Calculations on the reaction Ru(PhEt)(Et-chd) → Ru(PhEt)* + Et-chd (Ru(PhEt)(Et-chd) = (1-ethyl-1,4-cyclohexadiene)(ethylbenzene)ruthenium) at a full inhibitor layer of acetic acid (bound by AcOH + OH* → C2H3O2* + H2O; 3.4 per nm²), less one molecule per cell, on amorphous SiO2 with 4.1 OH per nm² (1.45 nm² cell) with rev-vdW-DF2//r2SCAN+rVV10 (remark: not checked against measurements; crowded by its periodic images; from a constrained structure, not a true saddle; one patch of a glass that a learned potential made; the constraint may raise the top; the slab has a lower form; the true top may be higher) yield an activation barrier from the adsorbed state of 2.74 eV.